Calculations on AlAu (P21/m) with r²SCAN yield a mean Au–neighbor distance (6 nearest neighbors) of 2.659 Å.